Computed values

[DD-r2SCANH with spin-orbit coupling] orthorhombic Nb2Bi2CaO9: E_g^dir − E_g (DD-r2SCANH) = 0.00 eV
[DFT (r2SCAN)] Ru2CrGe in Fm-3m, (110) surface: workfunction = 4.48 eV
[RPBE] Sn2Pd3Li2 in R3m, (0001) surface: oxygen adsorption energy calculated with the RPBE functional = -0.08 eV, E_ads of OH (RPBE) = -0.98 eV, difference in adsorption energy (O minus OH) calculated with the RPBE functional = 0.90 eV
[hybrid DFT (HSE06)] ZrLa2O5 in Pnma: computed direct gap E_g^dir = 5.21 eV
[r2SCAN+rVV10] HgAg2GeTe4 in I-4, (101) surface: surface energy per unit area = 0.34 J m-2
[r2SCAN+U] Ruddlesden–Popper Mn2Ca3O7 in Cmc21: ΔG_OH* = 0.94 eV, overpotential for the oxygen evolution reaction (OER) = 0.90 V, Gibbs free energy change for converting adsorbed OH to adsorbed O = 2.13 eV, distance of the descriptor ΔG(*O) − ΔG(*OH) from 1.6 eV = 0.53 eV
[r2SCAN+U] Mn7Cu8YO16 in P-1 (remark: the magnetic order is undecided): maximum on-site magnetic moment = 3.42 μ_B, μ_0M_s = 0.12 T, magnetic energy difference ΔE = E_other − E_FM (lowest-energy other order) = -18 meV per magnetic atom
[r2SCAN+rVV10] Tm3P2 in P-3m1: V/N = 24.0 Å^3/atom